Calculated properties

| compound | symmetry | system | theory | remark | result |
|---|---|---|---|---|---|
| Ba₂Ca₃Ag₂ | C2/m, #12 | (110) slab, 4.2 Å film | DFT-PBEsol | - | surface energy γ 0.55 J/m^2 |
| NaBiF₆ | R3̄, #148 | - | DSH | - | calculated occupied-unoccupied gap 9.300 eV |
| YTi₆Sn₄ | R3̄m, #166 | (101̄1) slab, 14.5 Å film | HSE03 | doubtful: it includes the strain energy of another functional's geometry | surface energy γ 1.66 J/m^2 |
| D019 Fe₃Sn | P6₃/mmc, #194 | Pt-for-Sn substitution, 1 in 6 | DFT-r2SCAN | doubtful: the cells may differ in a second way, such as a distortion that only some of them made, so their differences needn't come from the stated change | unit cell dimension a 5.474 Å; unit-cell edge length c 4.300 Å; average distance from the dopant site to its 12 nearest neighbors 2.689 Å; change in cell volume per atom -1.491 % |
| AgCuAsO₄ | I4̄, #82 | - | optB86b-vdW | - | calculated energy gap 0.00 eV |
| Mn2Fe3Pd | C2/m | (010) surface, 3.5 Å film | DFT-HSE06 | - | total magnetic moment per atom 3.01 μB per atom |
| Nb₆WC₂N₅ | P1, #1 | neutral vacant Nb site (site 1 of 6), 28-atom cell | DFT-PBEsol | doubtful: the average over energy may be far from the value at the Fermi level itself, and can even change the other way | DOS within ~0.4 eV of E_F 0.312 states/eV per atom |
| V₅W₄Ru | - | thin (101)-oriented layer, about 9 Å thick ({510} on the underlying cubic axes), with Cr for the outermost V | DFT (LDA) | - | total magnetic moment per atom 0.21 μB per atom |
| Sr₂RuGa₆ | P3̄, #147 | Hg-for-Ga substitution, 1 in 18 | GAM | - | DOS within ~0.4 eV of E_F 0.477 states/eV per atom |
| Cs2LiIrBr6 | P-3m1 | - | DFT (LDA) | - | frequency of the lowest Γ-point optical mode (negative values denote imaginary frequencies) 45.76 cm-1 |
| V4Rh5 | I4/mmm | (110) surface, 11.3 Å film | DFT-r2SCAN | - | work function 4.63 eV |
| YScIrNi | F-43m | (110) surface, 4.6 Å film | DFT-HSE06 | - | calculated energy gap 0.00 eV |